Computed values

[DFT-r2SCAN] Hf2N4Zr (space group Cmcm): a-axis lattice constant = 3.105 Å, cell length b = 10.36 Å, unit-cell edge length c = 10.43 Å
[DFT (LDA)] Pt3S5Te, neutral Pt-site vacancy (V_Pt) (next to 5 S and 1 Te) in a sheet, 27-atom supercell, elemental reference states (remark: doubtful: it includes the strain energy of another functional's geometry): E_form = 2.23 eV
[DFT-PBEsol] ordered Sr3Ga4.5Al6.5Zn (space group P1), dopants close together: density of electronic states g(E) within roughly 0.4 eV on either side of the Fermi level = 0.262 states/eV per atom, E_int of the pair (< 0 for attraction) = -0.109 eV
[DFT-r2SCAN] WCr3 (space group Fm-3m), (110) surface, 6.2 Å film (remark: doubtful): total magnetic moment per atom = 0.31 μ_B/atom
[DFT-r2SCAN] AuBr6Cs2Cu (space group I4/mmm), (100) surface, 7.5 Å thick film: E_vac − E_VBM = 6.22 eV
[r2SCAN+rVV10] HfPd3SeTe7 (space group P3m1), Ni substitutional on Pd (Ni_Pd) (site 3 of 3), 1-in-9 replacement: density of electronic states g(E) within roughly 0.4 eV on either side of the Fermi level = 0.412 states/eV per atom
[WC] Ba2Sr7 (space group P-3m1), (0001) surface, 12.3 Å thick film: electron work function = 0.91 eV
[optB88-vdW] La3N2S (space group P-3m1), (11-20) surface, 7.6 Å thick film: density of electronic states g(E) within roughly 0.2 eV on either side of the Fermi level = 0.492 states/eV per atom
[rVV10] Bi3S6Si (space group Cmc21), Sb substitutional on Si (Sb_Si), 1-in-4 replacement (remark: doubtful: it includes the strain energy of another functional's geometry): substitution energy = 0.88 eV
[HISS] BaMgAl2Si (space group Imm2), neutral Al vacancy (4-fold site), 25-atom cell: density of electronic states g(E) within roughly 0.4 eV on either side of the Fermi level = 0.262 states/eV per atom
[DFT-PBEsol] ordered Cd0.25Zn0.75S0.5Se0.5 (space group Cm): effective mass of electrons = 0.11 m_e
[r2SCAN+rVV10] beta-Cl3Tc, neutral Cl-on-Tc antisite defect (Cl_Tc), 32-atom supercell: average outward movement of the atoms coordinating the defect site = 0.331 Å, greatest distance moved by any host atom = 0.687 Å
[DFT-r2SCAN] GaIn3N6Sc2 (space group C2/m), (100) surface, 14.4 Å thick film: electron work function = 4.11 eV
[HISS+SOC] F6Ge2Pb (space group C2/m), (010) surface, 13.9 Å thick film: E_vac − E_VBM = 6.82 eV
[DFT-PBEsol] Ba4I4Po (space group C2/m), (110) surface, 9.2 Å thick film: density of electronic states g(E) within roughly 0.2 eV on either side of the Fermi level = 0.683 states/eV per atom
[DFT-PBEsol] ordered Mg0.2Zn0.8Se0.8Te0.2 (space group Imm2), (010) surface, 8.2 Å thick film: computed bandgap energy = 1.68 eV